Calculated properties

Cs2CdTe2 in Ibam by GGA-PBEsol -> average electron effective mass 0.23 m₀
Ti4N2O5 in I4cm by r2SCAN+D3(BJ)-ATM -> average electron effective mass 1.05 m₀
CuMoO4 (copper molybdenum oxide) in Cmcm by HLE16 -> average electron effective mass 4.12 m₀
MgIn2Se2Te2 in C2, (001) biaxial strain, ε∥ = -3.6%, ε⊥ = 0 by OFR2 -> average electron effective mass 0.17 m₀
Ga2O6BrCl in R3m by GGA-PBEsol -> average electron effective mass 0.59 m₀
LiS (lithium sulfide) in P63/mmc, (0001) biaxial strain, ε∥ = +4.5%, ε⊥ = 0 by vdW-DF3-opt1 -> average electron effective mass 0.61 m₀
Mn2GeSe4 in I-42m, uniaxial [001] strain of -2.4% by r²SCAN (remark: doubtful: it relaxed to a cell whose proportions differ from the given one's by over 8%) -> average electron effective mass 0.90 m₀
CaSnI4 (calcium tin iodide) in C2/m by rev-vdW-DF2 -> average electron effective mass 0.40 m₀
NiSiS in Pca21 by MS-B86bl -> average electron effective mass 1.10 m₀
M-GdNbO4, uniaxial [010] strain of +1% by GGA-PBEsol (remark: doubtful) -> average electron effective mass 3.20 m₀
Ca2MgSO6 in Fm-3m by mBJ -> average electron effective mass 0.55 m₀
SrGaTaO5 (strontium gallium tantalum oxide) in C2/c, uniaxial [010] strain of +1.5% by r²SCAN -> average electron effective mass 0.70 m₀
Ba2In2O5 (barium indium oxide) in Ima2 by LDA -> average electron effective mass 0.24 m₀
Sn2TiO4 (tin titanium oxide) in P42/mbc, uniaxial [110] strain of -1.5% by r²SCAN -> average electron effective mass 1.42 m₀
BiO2 in C2/c, +3% biaxial strain in the (001) plane, other dimensions held by LDA -> average electron effective mass 0.78 m₀
rhombohedral UCdO4, ε_biax = +4.5% in the (0001) plane by r2SCAN+SOC (remark: doubtful) -> average electron effective mass 5.93 m₀